DFT results

Within DFT-r2SCAN, Hf₂N₄ScY (#74) is found to have an Y 4d partial density of states at the Fermi level per eV per Y atom of 0.28, a Sc 3d partial density of states at the Fermi level per eV per Sc atom of 0.36, a Hf 5d partial density of states at the Fermi level per eV per Hf atom of 0.36 and a N 2p partial density of states at the Fermi level per eV per N atom of 0.074.